Calculated properties

| formula | space group | case | theory | result |
|---|---|---|---|---|
| Ca1 Cd1 Se2 | #166 | wavelength: 355, thickness: 2000, diameter: 50, bias: 3, gap: HSE06, bands: semilocal | AMSET (on r2SCAN's bands) | electron mobility in the photodiode 119.5 cm²/(V s); hole mobility in the photodiode 20.2 cm²/(V s) |
| Sn1 Ti1(10-11) surface | #194 | - | r2SCAN | electron work function 4.37 eV |